Calculated properties

When C on O's site next to F on O's site in α-Al2O3 (R-3c) (charge 0, spin 1/2, about C1 symmetry, nucleus: Al with 4 O at 1.79 to 1.98 Å and 1 C at 1.93 Å, 1.93 Å from the atom with the most spin) is calculated with PBEsol on HSE06 geometries (remark: the isotropic part lacks core polarization), the isotropic ²⁷Al HFCC is 33.5 MHz and the ²⁷Al anisotropic hyperfine constant b (A∥ = a + 2b) is 4.42 MHz.

We ran r²SCAN on HSE06 geometries on Sc on Al's site next to a vacancy of N in wurtzite AlN (P63mc) (charge -2, spin 1/2, about C1 symmetry, nucleus: Al with 3 N at 1.93 to 1.96 Å, 2.77 Å from the atom with the most spin) (remark: the isotropic part lacks core polarization) and found that its isotropic ²⁷Al HFCC is -32.6 MHz and its ²⁷Al anisotropic hyperfine constant b (A∥ = a + 2b) is 6.26 MHz.